When C₁₅H₁₇FN₂O₂ (space group P-1) is calculated with r2SCAN+rVV10, the average volume per atom is 8.8 A^3/atom.
When BaMg₄Sn₈ (space group I4/mmm) is calculated with r²SCAN, the 5p orbital population per Ba atom (occupied states) is 6.0, the DOS-weighted average of E − EF over occupied Ba 5p states is -14.30 eV, the 5s orbital population per Sn atom (occupied states) is 1.8, the DOS-weighted average of E − EF over occupied Sn 5s states is -6.94 eV, the 5p orbital population per Sn atom (occupied states) is 2.9 and the DOS-weighted average of E − EF over occupied Sn 5p states is -3.00 eV.
When CrSb2F (space group I4/mmm) is calculated with r²SCAN, the 3d-projected local density of states at the Fermi level per eV per chromium atom is 0.23, the 5s-projected local density of states at the Fermi level per eV per antimony atom is 0.020, the 5p-projected local density of states at the Fermi level per eV per antimony atom is 0.25 and the 2p-projected local density of states at the Fermi level per eV per fluorine atom is 0.043.
We ran r²SCAN on C₄H₄BrKN₂O₃ (space group P2₁/c) and found that its r²SCAN energy gap without spin-orbit interaction is 3.62 eV.
We ran r2SCAN+rVV10 on C26H48Cl2P2Pd (space group P1) and found that its theoretical band gap is 3.39 eV.
When C₆H₁₁N₃O₃ (space group P2₁) is calculated with r2SCAN+rVV10 shifted to the HSE06 gap, the threshold energy for direct absorption of 1 per micrometer is 6.47 eV, the theoretical excess of the optical onset over the energy gap is 0.25 eV, the threshold energy for direct absorption of 10 per micrometer is 6.55 eV, the direct contribution to the absorption coefficient at 589 nm is 0.00 per μm and the maximum theoretical PV efficiency for a 0.5-micrometer-thick absorber (direct absorption only) is 0.0 %.
When MgV2O2F6 (space group P1) is calculated with r2SCAN+U, the elastic tensor component C44 is 22.1 GPa, the elastic tensor component C55 is 21.1 GPa, the elastic tensor component C66 is 52.1 GPa, the elastic tensor component C14 is -3.8 GPa, the elastic tensor component C15 is -7.0 GPa and the elastic tensor component C16 is -9.2 GPa.
When SrPbMn2Cl8 (space group I-4m2) is calculated with r2SCAN+U+rVV10, the formation energy per atom is -1.79 eV/atom.
We ran r²SCAN on CaAuAs (space group P6₃/mmc) and found that its shear modulus is 31.7 GPa, its E-modulus is 82.6 GPa, its Poisson's coefficient ν is 0.30, its D_calc is 7.72 g/cm³, its bulk modulus is 62.4 GPa and its AU is 0.76.
When Rh₄Cu₅ (space group I4/mmm) is calculated with r²SCAN, the formation energy per atom is 0.07 eV/atom.
When SrMg2PtGe (space group I4mm) is calculated with r²SCAN, the spectral width of the indefinite-permittivity range is 0.00 eV and the mean imaginary part of the interband dielectric function from 800 to 2500 nm is 16.
When TiTaS₃ (space group P2₁/m) is calculated with r²SCAN, the 3d-projected local density of states at the Fermi level per eV per titanium atom is 0.97, the 5d-projected local density of states at the Fermi level per eV per tantalum atom is 0.65 and the 3p-projected local density of states at the Fermi level per eV per sulfur atom is 0.095.
We ran r²SCAN on Y2Ni3Ga4Al (space group P-4m2) and found that its shortest Ni–Ga bond length is 2.33 angstrom, its shortest Ga–Al bond length is 2.51 angstrom and its shortest Y–Ga bond length is 3.07 angstrom.
When CaMgRhGe2 (space group I-4m2) is calculated with r²SCAN, the bare intraband plasma frequency ħω_p is 3.93 eV, the lowest bare plasma energy over all polarisations is 3.59 eV, the lowest plasmon energy is 14.79 eV, the fraction of incident sunlight absorbed by an opaque specimen is 46 %, the visible light transmittance of a 10 nm film is 37 % and the spectral width of the indefinite-permittivity range is 0.00 eV.
We ran r²SCAN on Sr₃Zn₈ (space group Immm) and found that its R(450 nm) is 66 %, its R(550 nm) is 71 %, its R(633 nm) is 76 % and its R(650 nm) is 77 %.
We ran r²SCAN on Ti₂GaAl₃ (space group Cmmm) and found that its plasma energy is 3.59 eV, its Fermi-surface rms average of vF is 4.50 ×10⁵ m/s, its figure of merit ρ0λ is 18.4 ×10⁻¹⁶ Ω m², its ωp,min is 3.01 eV, its largest principal plasma frequency is 4.10 eV and its ρλ product along the best axis is 13.8 ×10⁻¹⁶ Ω m².